{"formula": "a-InGaZnO4", "case": "O atom (bonded to 1 Ga and 2 Zn at 1.86 to 1.98 Å), quenched structure 6, no defects", "xc": "LAK on r2SCAN geometries", "remark": "such values missed their lab check; a learned potential made the glass", "quadrupole coupling C_Q of ¹⁷O [MHz]": -3.00}